First-principles data

With rev-vdW-DF2, we obtain for Ta(CH3)2/ε-TaN(10-11) (N-terminated surface) a minimum bond length from adsorbed-species tantalum to surface nitrogen of 1.97 Å, a shortest bond from adsorbate Ta to surface Ta of 2.81 Å, a minimum bond length from adsorbed-species carbon to surface tantalum of 2.35 Å, a minimum bond length from adsorbed-species hydrogen to surface tantalum of 2.20 Å, a d_max(Ta-C) within the adsorbate of 2.31 Å and a d_max(C-H) within the adsorbate of 1.13 Å.